DFT results

Compound	Case	Functional	Unit-cell parameter a [Å]	Cell parameter along the c axis [Å]	Average distance from the impurity site to the 6 nearest atoms [Å]	ΔV/V (per-atom volumes) [%]
Dion–Jacobson phase Nb3Sr2CsO10	Ir at the Nb position (Ir_Nb) (6-fold site), 1-in-6 replacement	DFT (r2SCAN)	3.924	15.40	1.937	-1.048